Computed values

S$_{4}$Se$_{2}$Ti$_{3}$ (P3m1) by G₀W₀@r2SCAN => G0W0 band narrowing at the Fermi level (r2SCAN starting point) -26 %, occupied band width W$_{occ}$ (G0W0 starting from r²SCAN) 5.80 eV, Z(E$_{F}$) from r2SCAN-based G0W0 0.65
hexagonal Ge$_{2}$Sb$_{2}$Te$_{5}$ (P$\bar{3}$m1) by G₀W₀@r2SCAN => G0W0 band narrowing at the Fermi level (r2SCAN starting point) -5 %, occupied band width W$_{occ}$ (G0W0 starting from r²SCAN) 10.35 eV, Z(E$_{F}$) from r2SCAN-based G0W0 0.744
BaKO$_{6}$Ta$_{2}$ (Fm$\bar{3}$m) by G₀W₀@r2SCAN => G0W0 band narrowing at the Fermi level (r2SCAN starting point) 5 %, occupied band width W$_{occ}$ (G0W0 starting from r²SCAN) 0.72 eV, Z(E$_{F}$) from r2SCAN-based G0W0 0.66
P$_{2}$Zr (Pnma) by G₀W₀@r2SCAN => G0W0 band narrowing at the Fermi level (r2SCAN starting point) -5 %, occupied band width W$_{occ}$ (G0W0 starting from r²SCAN) 7.31 eV, Z(E$_{F}$) from r2SCAN-based G0W0 0.736